DFT results

Q: What does r2SCAN+rVV10 give for zb-AlN:Mg,Si with Mg on 12.5% and Si on 12.5% of cation sites (stress-free, one quasi-random Al36Mg6Si6N48 cell)?
A: The effective coordination number (ECN) of N is 3.8 and the mean N bond length is 1.877 Å.

Task: estimate the r2SCAN + Boltzmann transport (3- and 4-phonon and isotope scattering) result for zinc-blende AlP (F-43m) (300 K, relaxation-time approximation).
Answer: phonon frequency f_10 at 10% of the accumulated κph 0.92 THz, phonon frequency f_50 at 50% of the accumulated κph 3.4 THz and phonon frequency f_90 at 90% of the accumulated κph 6.0 THz

Task: estimate the r2SCAN-D4//ωB97X-D3(BJ) result for the gas-phase dissociative ionization e⁻ + GeFCl3 → GeCl3⁺ + F + 2 e⁻ (remark: not checked against measurements).
Answer: thermochemical onset at 0 K 13.58 eV

Q: What does PBEsol at r2SCAN's lattice give for C on O's site next to C on O's site in HfZrO4 (Pc) (polar orthorhombic phase, Hf and Zr in alternate (001) planes, charge +2, at a 3-fold site of O, C1 symmetry, local vibrational mode: the only one, mainly a stretch of C-C) (remark: its lab check passed, but had no case like this)?
A: The harmonic wavenumber ν̃ is 1843 cm-1.

Q: What does harmonic transition-state theory on optB88-vdW//rev-vdW-DF2 give for the reaction Ta(CH3)* + H* → Ta* + CH4* on Al-terminated Al3Ta(110) (remark: the same calculation in rev-vdW-DF2 missed its lab check on barriers; the saddle is only one stage's, and another may be higher; DFT didn't follow the whole path)?
A: The 300 °C reverse rate constant per site at unit coverages, log10(k/s⁻¹) is 6.4.

Q: What does RPBE on r2SCAN geometries give for niobium on a ruthenium site at an I1-type (0001) stacking fault in Ru (P6_3/mmc) (remark: not checked against measurements)?
A: The segregation energy at the site closest to the fault plane (negative = bound) is -0.155 eV.

Task: estimate the a collision-limit estimate on PBE0-D3(BJ) result for the gas-phase reaction Hf(CF3)(OMe)3 → Hf(CF3)(OMe)2 + OMe (remark: not checked against measurements; a species has a lower, rearranged form).
Answer: upper-bound log10 k(p→∞) at 200 °C, with k in s⁻¹ -34.8, upper-bound log10 k(p→∞) at 300 °C, with k in s⁻¹ -25.1 and upper-bound log10 k(p→∞) at 400 °C, with k in s⁻¹ -18.4

Q: What does HSE06 + transition-state theory with a kT/h prefactor give for V_O near the a-Al2O3/a-InGaZnO4 interface (2.4 Å into the amorphous InGaZnO4 from interface 1, total charge +1, reaction: H in the O vacancy → the vacancy + H on a nearby anion) (remark: one path at one site in one model; the reactants have a lower arrangement; not checked against measurements)?
A: The log10 of the zero-point-energy-corrected forward reaction frequency in Hz (s⁻¹) at 125 °C is -3.0 and the log10 of the zero-point-energy-corrected forward reaction frequency in Hz (s⁻¹) at 400 °C is 3.8.

Q: What does r2SCAN meta-GGA give for RuAl (Pm-3m) (under a constant hydrostatic pressure of 4 GPa, in tension along [100], other stresses relaxed, stress and strain counted from the hydrostatic state)?
A: The relative change in volume ΔV/V0 under 15% tensile strain is 5.9 %, the relative change in volume ΔV/V0 under 16.4% tensile strain is 6.3 %, the relative change in volume ΔV/V0 under 17.5% tensile strain is 6.4 %, the relative change in volume ΔV/V0 under 18.1% tensile strain is 6.5 %, the relative change in volume ΔV/V0 under 18.8% tensile strain is 6.4 % and the relative change in volume ΔV/V0 under 20% tensile strain is 6.4 %.

Task: estimate the ωB97M-V/SMD//B3LYP-D4 result for the intermediate in the aqueous oxidation of the Si-Si bond of SiF3-Si(SiH3)3 (a cluster model of silicon) by peracetic acid (3 further explicit waters, etchant at 1 mol/L, multistep oxidation; at this point: adduct).
Answer: Wiberg bond index (WBI) for the Si-Si bond to the departing group 0.82, IAO atomic charge at the Si centre 1.68 e, IAO-derived partial atomic charge on the Si being displaced -0.26 e and Wiberg bond order of the new Si–O bond 0.55

Q: What does ωB97M-V//ωB97X-D3(BJ) give for gaseous Fe(allyl) (name: (allyl)iron) (remark: not checked against measurements; a ground state's spin is unsure)?
A: The vertical IP is 6.52 eV, the vertical electron affinity (VEA) is 0.84 eV and the adiabatic electron affinity is 0.91 eV.

Task: estimate the scalar-relativistic MP2 result for an isolated neutral Tc–Cd atom pair (lowest electronic state found, relative to the separate atoms) (remark: not checked against measurements).
Answer: pair interaction energy at an interatomic distance of 0.4 Å 5644.1 eV, pair interaction energy at an interatomic distance of 0.45 Å 4025.2 eV, pair interaction energy at an interatomic distance of 0.5 Å 2974.1 eV, pair interaction energy at an interatomic distance of 0.6 Å 1705.2 eV, pair interaction energy at an interatomic distance of 0.7 Å 992.6 eV and pair interaction energy at an interatomic distance of 0.8 Å 578.1 eV

Task: estimate the r2SCAN meta-GGA result for the Ti_Si–H_i pair in β-Si3N4 (P6_3/m) (charge -1, Cs symmetry, local vibrational mode: the 6th highest of 8, mostly of atoms other than the defect's H, in a phonon gap) (remark: its lab check passed, but had no case like this).
Answer: harmonic ¹⁴N → ¹⁵N isotope shift for an N atom 2.12 Å from the defect H atom -11.5 cm-1

Q: What does ωB97M(2)//PBE0-D3(BJ) give for the gas-phase reaction SiMe3Cl + H2O → SiMe3(OH) + HCl?
A: The reaction enthalpy at 298 K is 10.5 kJ mol⁻¹.

Q: What does r2SCAN on r2SCAN+rVV10 geometries give for the reaction Si-O + HBr → Si-Br + H-O of one molecule with one Si-O bond in glassy phosphosilicate network of composition Si32P4O74 with 0.125 P atoms per Si (at one 1.61 Å bond picked as typical, with the attacked Si bonded to 4 O, and the leaving O to 2 Si at an angle of 162° to the bond) (remark: barely checked against measurements; the glass is a bond-switching model; probably about 0.2 eV too low, to judge by coupled cluster on molecules; the attacked bond doesn't fully break)?
A: The E(TS) − E(free molecule) − E(empty glass) is 2.08 eV and the activation barrier ΔE‡ referenced to the molecule's most stable precursor state at the bond is 2.14 eV.

Task: estimate the r2SCAN + SOC result for tetragonal BaNi2As2 (I4/mmm) (r2SCAN structure).
Answer: average Fermi velocity 4.92 ×10⁵ m/s

Q: What does rev-vdW-DF2//r2SCAN+rVV10 give for the reaction Ru(EtCp)2 → Ru(EtCp)* + EtCp* (Ru(EtCp)2 = bis(ethylcyclopentadienyl)ruthenium) at a full inhibitor layer of iodoethane (bound by EtI → C2H5* + I*; 2.7 per nm²), less one molecule per cell, on Cu(111) (clean surface) (1.48 nm² cell) (remark: not checked against measurements; an unconfirmed saddle; the inhibitors move aside, over an unknown barrier)?
A: The transition-state energy relative to the separated reactants is 1.56 eV, the activation barrier from the adsorbed state is 2.49 eV and the change in transition-state energy due to the inhibitor (inhibited − uninhibited, most favorable site on each) is 1.46 eV.

Task: estimate the transition-state theory on optB88-vdW//r2SCAN+rVV10 result for butyl(dimethylamino)dimethylsilane adsorbed on bare Mo(110) (1.12 nm² cell, gas at 10 Pa) (remark: not checked against measurements; crowded by its periodic images).
Answer: log10 of the equilibrium fractional coverage by the intact molecule at 250 °C, ignoring reactions -1.4

Q: What does r2SCAN meta-GGA give for antipolar o-HfO2 (Pbca) with 3.12% Ca cation substitution compensated by 1.56% vacancies on the O sublattice (clamped to the polar phase's (111) plane at +1% biaxial strain, in its own lowest orientation, one quasi-random Hf31CaO63 cell) (remark: not checked against measurements)?
A: The computed VBM–CBM gap (counting any defect levels) is 4.66 eV.

Q: What does HSE06 ΔSCF on r2SCAN+rVV10 geometries give for a surface O atom (bonded to Si, and to Al of the adsorbate; 0.3 Å below the adsorbate-free surface's top heavy atom) beside the adsorbed product of the step O-AlMe2* + H → O-AlMe* + CH4 (earlier: AlMe3 monomer binds at O-H and loses Me as CH4) on α-cristobalite SiO2(101) with 4.9 single silanols per nm² (coverage 0.61 per nm²) (remark: its lab check passed, but had no case like this; the product may have lower forms)?
A: The O 1s XPS binding energy referred to the vacuum level of the surface before adsorption and calibrated to a single measured peak is 536.56 eV and the ΔEB(O 1s) relative to the substrate line is -1.39 eV.

Task: estimate the CCSD(T)//ωB97X-D3(BJ) result for the gas-phase dissociative electron attachment e⁻ + AgO → Ag + O⁻ (remark: not checked against measurements).
Answer: thermochemical onset at 0 K 0.54 eV

Task: estimate the r2SCAN meta-GGA result for ScIrGe (Pnma) (r2SCAN structure, axes b < a < c).
Answer: average Fermi velocity 3.08 ×10⁵ m/s

Task: estimate the ωB97M-V/SMD//B3LYP-D4 result for the intermediate in the aqueous cleavage of the Si-O bond of SiH2(OSiH3)-OSiH3 (a cluster model of hydrogen silsesquioxane) by OH⁻ (3 further explicit waters, etchant at 1 mol/L, associative path; at this point: adduct).
Answer: WBI(Si–O_leaving) 0.50, IAO atomic charge at the Si centre 1.32 e and IAO-derived partial atomic charge on the O being displaced -1.02 e

Task: estimate the ωB97M-V//ωB97X-D3(BJ) result for gaseous GaMe2(CH2tBu) (name: dimethyl(neopentyl)gallium) (remark: not checked against measurements).
Answer: first adiabatic ionization energy 8.03 eV

Task: estimate the HSE06 hybrid DFT result for interstitial hydrogen close to the interface between Al2O3 and GaN(0001) (3.7 Å into the amorphous Al2O3 from interface 1, the Ga face, (0001), of GaN against Al2O3, bonded to 1 O at charge +1, bonded to 2 Al at charge -1) (remark: one site in one model; its depth differs with its charge).
Answer: total spin magnetization in charge state +1 0.00 μB, distance from the H atom to its nearest bonded neighbor, O, in the +1 charge state 0.968 Å and IAO atomic charge of H for the defect in charge state +1 0.41 e

Q: What does harmonic transition-state theory on rev-vdW-DF2 give for loss of one O atom from adsorbed CH3O to the surface, forming CH3* and O*, on Si-terminated Mo3Si(110) (remark: this method missed its lab check on barriers)?
A: The log10(k1/s⁻¹), forward step, T = 200 °C is -2.8, the log10(k1/s⁻¹), forward step, T = 300 °C is 0.0, the log10(k1/s⁻¹), forward step, T = 400 °C is 2.0 and the 300 °C reverse rate constant per site at unit coverages, log10(k/s⁻¹) is -6.6.

Task: estimate the ωB97X-D3(BJ) result for gaseous SnH3F⁺ (doublet, rearranged, cation of: fluorotrihydridotin).
Answer: Hirshfeld atomic charge of Sn 0.76 e, minimum Hirshfeld charge on a single H atom 0.00 e, maximum Hirshfeld atomic charge q_max(H) 0.31 e, Hirshfeld atomic charge of F -0.06 e, Hirshfeld spin population on the Sn atom 0.75 and lowest Hirshfeld spin population on a single H atom 0.00

Q: What does HISS give for H_i in diamond (C) (net spin 0 μB at charge +1 and 1 μB at charge 0) (remark: this method missed its lab check)?
A: The ε(+1/0) − Ev is 1.81 eV and the Ec − ε(+1/0) is 4.21 eV.

Q: What does ωB97X-D3(BJ) give for the pre-reaction complex of the gas-phase ligand exchange SiH3N(CH3)2 + AlCl3 → SiH2ClN(CH3)2 + AlHCl2 (singlet)?
A: The Si–H separation for the bond that undergoes scission in the reaction is 1.47 Å, the Mayer bond index of the Si-H bond that the reaction cleaves is 0.96, the Al–Cl separation for the bond that undergoes scission in the reaction is 2.12 Å, the Mayer bond index of the Al-Cl bond that the reaction cleaves is 1.10, the separation of the silicon and chlorine atoms between which the reaction forms a bond is 3.40 Å and the Mayer bond order for the silicon–chlorine bond established in the course of the reaction is 0.04.

Q: What does HSE06 hybrid DFT give for interstitial H in amorphous In-Ga-Zn oxide (In:Ga:Zn = 5:1:6) (162-atom sample no. 4, Fermi level at the conduction band minimum, against ½H2) (remark: a learned potential made the glass; not checked against measurements)?
A: The formation energy at the most stable site in charge state +1 is -0.98 eV, the ΔEf(q = -1) at the lowest-energy site, with q = -1 limited to the hydride is 1.02 eV and the minimum formation energy across sites in the -1 charge state (O–H configuration with two electrons trapped nearby) is 0.42 eV.

Q: What does RPBE on r2SCAN+rVV10 geometries give for one Sc atom on a free-standing octahedral (1T) ZrS2 monolayer missing one S atom from its upper face (remark: not checked against measurements; may not be converged)?
A: The penetration barrier through the sheet from the most stable site is 1.96 eV.

Q: What does HSE06 hybrid DFT give for V_O near the a-Al2O3/a-In3GaZn2O8 interface (2.0 Å into the amorphous Al2O3 from interface 1, at a site bonded to 2 Al + 1 In) (remark: one site in one model; one charge is only metastable; a nearby site is lower; a lower state of another sort isn't counted; includes a wider rearrangement of the stack; not converged with the cell's size; a lower structure may be missing; this method missed its lab check; includes rebonding)?
A: The vertical transition level relative to the a-In3GaZn2O8 valence band maximum, q = +1 → +2 is 0.47 eV, the reorganization energy in the final charge state, q = +1 → +2 is 2.78 eV and the ΔQ between the relaxed geometries of charge states +2 and +1 is 43.5 amu^½ Å.